Calculated properties

reaction Al(CH3CH(CH2)CH3)Cl2* → AlCl2* + CH3CH(CH2)CH3* on Al/Cu-terminated η2-CuAl(001) (axes b < c < a) by rev-vdW-DF2 -> aluminum-carbon distance in the activated complex (bond being broken) 2.80 Å, imaginary frequency of the transition state (magnitude, rigid slab) 41 1/cm, net atomic Bader charges summed over the adsorbate in the transition state -0.58 e, ZPVE correction to the forward barrier height -0.04 eV
tetragonal perovskite TiPbO3, Pb-site Si (Si_Pb) by hybrid DFT (HSE06) (remark: a lower state may be missing; the host's gap is unsure) -> donor ionization energy (1+/0) 0.26 eV
amorphous SnO2 network, reaction Sn-O + H2O → Sn-OH + H-O of one molecule with one Sn-O bond, at one 2.04 Å bond picked as typical, with the attacked Sn bonded to 7 O, and the leaving O to 3 Sn at angles of 109° and 133° to the bond by r²SCAN on r²SCAN+rVV10 geometries (remark: barely checked against measurements; a learned potential made the glass; probably about 0.2 eV too low, to judge by coupled cluster on molecules; the search is unsure in glasses with a metal) -> TS energy (relative to the isolated molecule and bare glass) 2.59 eV
wurtzite GaN (P63mc), Cd on Ga's site next to a vacancy of N, in its lowest form at each charge by DD-r²SCAN (remark: not checked against measurements) -> ε(2+/0) − E_v 0.77 eV, pressure coefficient of the (+2/0) charge transition level with respect to the valence band edge -37 meV/GPa, pressure coefficient of the (+2/0) transition level relative to the conduction band, as depth below the CBM 75 meV/GPa
amorphous oxide of Ga and Zn in the atomic ratio 1:2, O atom (bonded to 1 Ga and 2 Zn; 3.08 Å from the defect) at an O vacancy holding one H (charge +1; as H on metal; the missing O was bonded to 1 Ga and 3 Zn; nearest metals Zn at 1.8 Å, Zn at 1.9 Å, Zn at 2.8 Å, Ga at 3.0 Å and Zn at 3.2 Å) by HSE06 on r²SCAN geometries (remark: such values missed their lab check; a learned potential made the glass; includes a lasting rearrangement of the glass; the sign means little, as η is near 1) -> ¹⁷O C_Q 4.07 MHz
WSi2 (I4/mmm), Sb migration by the vacancy mechanism, on Si's site, paired with a vacancy of Si, rich limits set by the pure elements or spontaneous vacancies, ignoring other compounds by DFT (r2SCAN) (remark: this method missed its lab check; may not be converged with the cell's size; diffusion in real samples may be far faster) -> W-rich activation energy for diffusion via equilibrium vacancies 1.53 eV, Si-rich activation energy for diffusion via equilibrium vacancies 1.99 eV
amorphous 1:4:1 indium-gallium-zinc oxide, Zn atom (bonded to 5 O; 3.50 Å from the defect) at an O vacancy holding two H (charge +2; as one H on metal and a hydroxyl; the missing O was bonded to 1 In, 1 Ga and 1 Zn; nearest metals Ga at 2.1 Å, Zn at 2.2 Å, In at 2.7 Å, Ga at 2.8 Å and Zn at 3.1 Å) by HSE06 on r²SCAN geometries (remark: such values missed their lab check; a learned potential made the glass; the sign means little, as η is near 1) -> ⁶⁷Zn quadrupole coupling constant (C_Q) -12.6 MHz
β-Si3N4(0001) surface with 6.0 F atoms and 6.0 NH groups per nm², etch step (*N)2SiF2 + CF4(g) → (*N)SiF3 + *N(CF3) (CF4 breaking the Si-N back bond; once the site has reacted with 1 HF; the site also has a dative bond to *NH2), 1.50 nm² cell by transition-state theory on rev-vdW-DF2//r²SCAN+rVV10 (remark: r2SCAN+rVV10 missed its lab check on barriers) -> log base 10 of the number of barrier crossings per second per open site from the gas at 25 °C and 1 Torr -47.9, log base 10 of the number of barrier crossings per second per open site from the gas at 250 °C and 1 Torr -26.8, log base 10 of the number of barrier crossings per second per open site from the gas at 600 °C and 1 Torr -15.3, log10 of the rate constant in s⁻¹ for passage from the adsorbed state through the TS at 25 °C -39.8, log10 of the rate constant in s⁻¹ for passage from the adsorbed state through the TS at 250 °C -18.0